Computed values

Σ5 (210) symmetric tilt grain boundary about the [001] axis in L12 Al3Sc, with Ni substituting for Sc, solute coverage 2.68 atoms/nm² by r2SCAN → shortest Ni–Al interatomic distance 2.50 Å, shortest Ni–Sc interatomic distance 2.75 Å, expansion normal to the boundary relative to the clean boundary -0.15 Å
cubic nickel monoaluminide (Pm-3m, No. 221), (100) biaxial tension, equal in-plane strains, zero out-of-plane normal stress by r2SCAN (remark: past the first instability in r2SCAN) → smallest nickel–aluminum separation at maximum stress between atoms that were neighbours at zero strain 2.81 Å, d_max(Ni–Al) at peak stress over pairs that are neighbors at zero strain 2.81 Å